Simulation summary

Ga2O3 (amorphous), Ga atom (bonded to 4 O; 2.90 Å from the defect) at interstitial H (charge -1; as H on metal; nearest metals Ga at 1.6 Å, Ga at 2.8 Å, Ga at 2.9 Å, Ga at 3.0 Å and Ga at 3.2 Å) / HSE06 on r2SCAN geometries (remark: such values missed their lab check; a learned potential made the glass; usually not the lowest form at this charge) / ⁷¹Ga quadrupolar coupling constant C_Q: 35.0 MHz
a-InGaZnO (In:Ga:Zn = 1:3:6), Ga atom (bonded to 4 O at 1.83 to 1.88 Å), no defects, quench #5 / HSE06 on r2SCAN geometries (remark: such values missed their lab check; a learned potential made the glass) / ⁷¹Ga quadrupolar coupling constant C_Q: -16.7 MHz
amorphous In-Ga oxide (In:Ga = 1:2), Ga atom (bonded to 4 O at 1.80 to 1.91 Å) (the 3rd highest in coupling of 3 such), defect-free, quenched sample 7 / r2SCAN meta-GGA (remark: such values missed their lab check; a learned potential made the glass; the sign means little, as η is near 1) / ⁷¹Ga quadrupolar coupling constant C_Q: -19.0 MHz / EFG tensor asymmetry: 0.93
amorphous Ga-Zn-O with Ga:Zn = 1:1, Ga atom (bonded to 5 O; 3.40 Å from the defect) at an O vacancy (charge 0; the missing O was bonded to 1 Ga and 2 Zn; nearest metals Ga at 1.5 Å, Zn at 1.8 Å, Zn at 2.1 Å, Ga at 2.8 Å and Ga at 3.3 Å) / r2SCAN meta-GGA (remark: such values missed their lab check; a learned potential made the glass) / ⁷¹Ga quadrupolar coupling constant C_Q: -11.7 MHz / EFG tensor asymmetry: 0.67
amorphous Ga-Zn-O with Ga:Zn = 1:2, Ga atom (neighbours O at 1.85, 1.87 and 1.88 Å; H at 1.65 Å; nearest metal Zn at 2.97 Å; 1.65 Å from the defect) at an O vacancy holding two H (charge +2; as one H on metal and a hydroxyl; the missing O was bonded to 1 Ga and 3 Zn; nearest metals Ga at 1.7 Å, Zn at 2.1 Å, Zn at 2.3 Å, Zn at 2.9 Å and Ga at 3.4 Å) / HSE06 on r2SCAN geometries (remark: such values missed their lab check; a learned potential made the glass) / ⁷¹Ga quadrupolar coupling constant C_Q: -12.4 MHz / EFG tensor asymmetry: 0.55
amorphous In-Ga-O with In:Ga = 1:1, Ga atom (neighbours O at 1.84, 1.85, 1.90 and 2.11 Å; H at 1.76 Å; nearest metal Ga at 2.88 Å; 1.76 Å from the defect) at interstitial H (charge -1; as H on metal; nearest metals Ga at 1.8 Å, In at 1.9 Å, In at 3.0 Å, In at 3.6 Å and In at 3.7 Å) / LAK on r2SCAN geometries (remark: such values missed their lab check; a learned potential made the glass; usually not the lowest form at this charge; includes a lasting rearrangement of the glass) / ⁷¹Ga quadrupolar coupling constant C_Q: -17.4 MHz / EFG tensor asymmetry: 0.72
a-InGaZnO (In:Ga:Zn = 4:1:1), Ga atom (bonded to 5 O; 3.99 Å from the defect) at an O vacancy holding one H (charge +1; as H on metal; the missing O was bonded to 3 In; nearest metals In at 2.1 Å, In at 2.2 Å, In at 2.9 Å, In at 3.7 Å and In at 3.7 Å) / LAK on r2SCAN geometries (remark: such values missed their lab check; a learned potential made the glass) / ⁷¹Ga quadrupolar coupling constant C_Q: 18.2 MHz
amorphous Ga-Zn-O with Ga:Zn = 5:1, Ga atom (bonded to 5 O; 3.55 Å from the defect) at an O vacancy (charge 0; the missing O was bonded to 1 Ga and 2 Zn; nearest metals Ga at 1.5 Å, Zn at 1.6 Å, Zn at 2.5 Å, Ga at 3.2 Å and Ga at 3.5 Å) / HSE06 on r2SCAN geometries (remark: such values missed their lab check; a learned potential made the glass) / ⁷¹Ga quadrupolar coupling constant C_Q: -8.8 MHz